Computed values

| crystal | symmetry | system | method | remark | energy of formation [eV/atom] |
|---|---|---|---|---|---|
| rhombohedral Ba2SrP2O8 | R-3m, No. 166 | - | SOGGA | doubtful: it includes the strain energy of another functional's geometry | -2.96 |
| orthorhombic Zr2N2Te | Immm, No. 71 | - | PBEsol | - | -1.49 |
| tetragonal ordered In2.5Ga0.5S4 | I-4, No. 82 | - | HSE06 | doubtful: it includes the strain energy of another functional's geometry | -0.54 |
| Sc2Mg3Ge | Pm | - | HSE06 | doubtful: it includes the strain energy of another functional's geometry | -0.17 |
| hexagonal CaLiP | P6_3/mmc, No. 194 | - | HSE06 | doubtful: it includes the strain energy of another functional's geometry | -1.10 |
| orthorhombic Au9CuAg2 | Cmmm, No. 65 | - | r²SCAN | - | -0.02 |
| rhombohedral Sc3Ga3WO12 | R3, No. 146 | - | PBEsol | - | -2.64 |
| TaHf7 | I4/mmm | - | OFR2 | doubtful: it includes the strain energy of another functional's geometry | 0.16 |
| orthorhombic CaB2S4 | Cccm, No. 66 | - | HSE06 | doubtful: it includes the strain energy of another functional's geometry | -1.01 |
| orthorhombic NbCo6Ni5 | Cmmm, No. 65 | - | HSE06 | doubtful | -0.09 |
| Mo4AlGeC2 | P-6m2 | - | r²SCAN | - | -0.14 |
| tetragonal Sr2LaMn2O7 | I4mm, No. 107 | spins ferromagnetic | PBEsol | - | -2.66 |
| Pd3SeS3Te2 | P3m1 | - | SevenNet-l3i5 (machine-learned potential) | doubtful: it includes the strain energy of another functional's geometry | -0.19 |
| LaSnSbO6 | P-31m | - | TM | - | -2.28 |
| rhombohedral CaPb2 | R-3m, No. 166 | - | PET-MAD-S 1.6 (machine-learned potential) | - | -0.43 |
| monoclinic SrCaTeO5 | Cm, No. 8 | - | MS1 | doubtful: it includes the strain energy of another functional's geometry | -2.20 |
| RaSrCaFeSe6 | F-43m | - | r²SCAN | - | -1.19 |
| C6H8I2N2Ni | P2/c | - | SOGGA | doubtful: it includes the strain energy of another functional's geometry | -0.17 |
| orthorhombic K8NaLi3As4 | Imm2, No. 44 | - | PBEsol | - | -0.40 |
| monoclinic Hf4Zn2Sn5 | P2/m, No. 10 | - | r²SCAN+SOC | doubtful: it includes the strain energy of another functional's geometry | -0.17 |
| trigonal TaMoSi2C4 | P3m1, No. 156 | P3m1 order with 30% unlike pairs | r²SCAN | - | 0.08 |
| tetragonal Sn2OF2 | P4_2/nmc, No. 137 | - | PBEsol | - | -1.87 |
| trigonal NbSi5CGe5 | P3m1, No. 156 | - | PET-OMat-S (machine-learned potential) | - | 0.34 |
| tetragonal Ti3WRu3Co | P4mm, No. 99 | - | LDA | doubtful | -0.46 |
| Sc3CuPt | P2/m | - | HSE06 | - | -0.66 |
| RuPd2Pt6 | Immm | - | GAM | doubtful: it includes the strain energy of another functional's geometry | 0.06 |
| trigonal InBP2 | P3m1, No. 156 | - | PBEsol | - | 0.14 |
| tetragonal Ca2TcO4 | I4/mmm, No. 139 | - | r²SCAN | - | -2.55 |
| monoclinic MgGaF5 | C2/c, No. 15 | - | RPA@r²SCAN | - | -3.18 |
| monoclinic SnSTe | Pm, No. 6 | Pm order with 43% unlike pairs | HSE06 | doubtful: it includes the strain energy of another functional's geometry | -0.19 |
| LiZnCl3 | Cmc21 | - | r²SCAN+D3(BJ) | - | -1.69 |
| monoclinic Ti2IrAl5 | C2/m, No. 12 | - | optB88-vdW | doubtful: it includes the strain energy of another functional's geometry | -0.42 |